Calculated properties

Compound; Space group; Case; Method; Remark; Formation energy E_f [eV]
ordered Hf0.5Ti0.5Si2; F222, No. 22; neutral oxygen interstitial (O_i), 36-atom simulation cell, with respect to the elemental phases; r²SCAN; doubtful: it includes the strain energy of another functional's geometry; -1.3
Hf2Si2PI; P4mm, No. 99; neutral iodine vacancy (V_I), 24-atom simulation cell, with respect to the elemental phases; PBE; -; 2.4
In5Ga3Se5S3; P1, No. 1; neutral selenium vacancy (V_Se) (site 4 of 5), 32-atom simulation cell, with respect to the elemental phases; optB86b-vdW; doubtful: it includes the strain energy of another functional's geometry; 2.3
MoSi2-type Hf2Cu; -; neutral hafnium antisite on the copper site (Hf_Cu), 27-atom supercell at -1% equibiaxial strain parallel to (001), Cu-rich growth conditions; r²SCAN; doubtful: it includes the strain energy of another functional's geometry; 3.2
Ta2NbN3; P-62c, No. 190; neutral oxygen interstitial (O_i), 36-atom simulation cell, with respect to the elemental phases; MACE-MPA-0 (machine-learned potential); -; -2.2
YAl2N3; P-3m1, No. 164; neutral yttrium vacancy (V_Y), 24-atom simulation cell, with respect to the elemental phases; MACE-MPA-0 (machine-learned potential); -; 5.2
Cd3SSeTe; P3m1, No. 156; neutral cadmium interstitial (Cd_i), 24-atom simulation cell, with respect to the elemental phases; PBE+D3(BJ); doubtful: it includes the strain energy of another functional's geometry; 1.7
AgAl3; C2/m, No. 12; neutral aluminum vacancy (V_Al) (next to 4 Ag and 8 Al), 36-atom supercell, Ag-rich conditions; PBE; doubtful; 0.4
NbW2MoS8; Pmm2, No. 25; neutral tungsten vacancy (V_W) (site 2 of 2), 24-atom simulation cell, with respect to the elemental phases; r²SCAN+SOC; doubtful: it includes the strain energy of another functional's geometry; 6.6
GeSi2N4; Pm; neutral N vacancy (site 1 of 8), 28-atom cell, from the pure elements; PET-OMat-S (machine-learned potential); -; 4.5
rock-salt ZrN; Fm-3m; neutral Zr vacancy, 32-atom cell, N-rich; r²SCAN; doubtful; -1.0
SrZn2Sb2; P-3m1, No. 164; neutral hydrogen interstitial (H_i), 30-atom simulation cell, with respect to the elemental phases; WC; doubtful: it includes the strain energy of another functional's geometry; 1.1
AuAlO2; R-3m, No. 166; neutral aluminum antisite on the gold site (Al_Au), 28-atom simulation cell, with respect to the elemental phases; PBEsol; -; -1.9
CrB-type nickel monoboride; -; neutral hydrogen interstitial (H_i), 24-atom supercell, B-rich conditions; PET-OMAD-S (machine-learned potential); -; 1.3
SnGe2SeTe2; P3m1; neutral Ge-on-Se antisite, 24-atom cell, from the pure elements; PET-OMat-S (machine-learned potential); -; 1.7
TiGeO4; P-421m, No. 113; neutral oxygen vacancy (V_O) (next to 2 Ge and 1 Ti), 24-atom simulation cell, with respect to the elemental phases; r²SCAN; -; 4.8
TiCo4Al; F-43m; neutral Co-on-Al antisite, 24-atom cell, from the pure elements; SevenNet-l3i5 (machine-learned potential); -; 1.8
Zn5SSe3Te; Imm2, No. 44; neutral zinc vacancy (V_Zn) (site 2 of 5), 30-atom simulation cell, with respect to the elemental phases; PBE; -; 2.2
CaCoAuAl9; P-6m2, No. 187; neutral aluminum vacancy (V_Al) (2-fold site), 24-atom simulation cell, with respect to the elemental phases; SevenNet-0 (machine-learned potential); -; 0.8
WGeSi; I4mm; neutral Ge-on-Si antisite, 27-atom cell, from the pure elements; PET-OMat-S (machine-learned potential); -; 0.6
Sr2HfZrO6; Pmna; neutral Hf-on-Zr antisite, 40-atom cell, from the pure elements; SevenNet-0 (machine-learned potential); -; -0.8
CsGaTe2; C2/c, No. 15; neutral tellurium vacancy (V_Te) (site 5 of 5), 32-atom simulation cell, with respect to the elemental phases; MACE-MPA-0 (machine-learned potential); -; 2.0
ordered AlSe0.5S0.5; P-6m2, No. 187; neutral aluminum vacancy (V_Al) (next to 1 Al and 3 S), (0001) biaxial strain ε = +1.5% (indexed on the ordered crystal's axes), 32 atoms per cell, elemental reference states; PBE+D3(BJ); -; 2.7
ordered PbGe2.5Si2.5; P3m1, No. 156; neutral hydrogen interstitial (H_i), 36-atom simulation cell, with respect to the elemental phases; PBE; doubtful: it includes the strain energy of another functional's geometry; 0.9
In4P2AsSb; Pm, No. 6; neutral antimony antisite on the arsenic site (Sb_As), 32-atom simulation cell, with respect to the elemental phases; PBE; doubtful: it includes the strain energy of another functional's geometry; 0.6
ordered TiSi0.5Ge0.5; Pmmm, No. 47; neutral silicon vacancy (V_Si), 32-atom simulation cell, with respect to the elemental phases; PBEsol; doubtful: it includes the strain energy of another functional's geometry; 2.2
ordered W0.5Mo0.5Si2; P21/m, No. 11; neutral tungsten vacancy (V_W), 24-atom simulation cell, with respect to the elemental phases; PBE; -; 3.1
Ga3AlAs2Sb2; Pmm2, No. 25; neutral arsenic vacancy (V_As) (next to 2 Al and 2 Ga), 32-atom simulation cell, with respect to the elemental phases; PBE; -; 3.0
Mo4Se7S; -; neutral Se vacancy (site 1 of 3) in a sheet, 36-atom cell, from the pure elements; PBEsol; -; 2.6
Al3PAs2; Imm2; neutral Al vacancy (next to 3 As and 1 P), 54-atom cell, from the pure elements; LDA; doubtful: it includes the strain energy of another functional's geometry; 4.4
lead(II) iodide; P63mc, No. 186; neutral lead vacancy (V_Pb) (site 1 of 2), 36-atom supercell, Pb-rich conditions; vdW-DF-cx; doubtful: it includes the strain energy of another functional's geometry; 3.4
PtCuAl4; I422, No. 97; neutral aluminum antisite on the platinum site (Al_Pt), 24-atom simulation cell, with respect to the elemental phases; PBE; -; 2.3